At the r2SCAN level, Zr₂Pd₃Zn₂ (C2/m, #12) shows an interband part of Im ε(ω) at a photon energy of 3 eV of 14 and an interband part of Im ε(ω) at a photon energy of 5 eV of 9.5.

At the r2SCAN+rVV10 level, hexagonal GST shows an average Bader volume of Ge of 21.6 Å3, an average Bader volume of Sb of 25.6 Å3 and an average Bader volume of Te of 35.5 Å3.

At the r2SCAN+U level, Co₁₀Ge₃O₁₆ (R3̄m, #166) shows an n-type DOS effective mass of 0.22 m_0, an effective density of states for electrons at T = 300 K of 2.5e+18 cm⁻³, an energy offset of the next same-spin conduction band of 0.41 eV, an energy distance to the bottom of the conduction band of opposite spin of 0.24 eV, a hole effective mass m_p* of 8.0 m_0 and an effective hole mass for density of states calculations of 4.3 m_0.

At the r2SCAN+rVV10 level, BaCoGe (P4/nmm, #129) shows an average QTAIM charge of Ba of 0.94 e, an average QTAIM charge of Co of -0.09 e and an average QTAIM charge of Ge of -0.85 e.

At the r2SCAN level, RbCuTiSeS2 (P21/m) shows a formation enthalpy of -1.25 eV per atom.

According to r2SCAN+rVV10, Na₂LaPrS₄ (P2/m, #10) has an n-type DOS effective mass of 0.96 m_0, an effective density of states for electrons at T = 300 K of 2.4e+19 cm⁻³, an energy separation to the next conduction band of 0.04 eV, a hole effective mass m_p* of 1.6 m_0, an effective hole mass for density of states calculations of 4.5 m_0 and a VB effective density of states at 300 K of 2.4e+20 cm⁻³.

According to r2SCAN+rVV10, BaLa₂Te₃ (P3̄m1, #164) has a DOS(E_F) of 0.47 per eV per atom.

According to r2SCAN, Ba₂MgAg₃As₄ (P4̄m2, #115) has a Fermi-level DOS projected onto Ba 5d orbitals (per eV per Ba atom) of 0.11, a Fermi-level DOS projected onto Ag 4d orbitals (per eV per Ag atom) of 0.067, a Fermi-level DOS projected onto As 4s orbitals (per eV per As atom) of 0.017 and a Fermi-level DOS projected onto As 4p orbitals (per eV per As atom) of 0.27.

At the r2SCAN level, SrPdZn₃ (Cmcm, #63) shows a first-neighbor distance r(Pd–Zn) of 2.54 Å and a first-neighbor distance r(Sr–Pd) of 3.27 Å.

According to r2SCAN+rVV10, Na₃GdBr₆ (P2₁/c, #14) has a spin splitting between the valence band edges of 0.11 eV and an opposite-spin conduction band edge above the CBM of 1.07 eV.

According to r2SCAN, Ca₂Au₄Al₃Sn (P4̄m2, #115) has an unscreened intraband plasma energy of 5.19 eV, a lowest bare plasma energy over all polarisations of 3.50 eV, a position of the lowest plasmon resonance of 11.22 eV, a negative of the ratio of the real to the imaginary part of the permittivity at 633 nm of 0.47, a solar absorptance at zero transmittance of 30 % and a visible light transmittance of a 10 nm film of 27 %.

At the r2SCAN level, Zr2SnP (R3m) shows a mean imaginary dielectric constant ε₂ due to interband transitions at wavelengths of 800 to 2500 nm of 25.